| compound | space group | case | functional | nearest-neighbour distance d_NN of Sn (neighbour: Ru), charge 0 [Å] | off-center displacement of Sn (charge state 0) [Å] | nearest-neighbour distance d_NN of Sn (neighbour: Ru), charge -1 [Å] | off-center displacement of Sn (charge state -1) [Å] |
|---|---|---|---|---|---|---|---|
| FeSi-type ruthenium monosilicide | #198 | tin on the silicon site | DFT-HSE06 | 2.50 | 0.07 | 2.52 | 0.03 |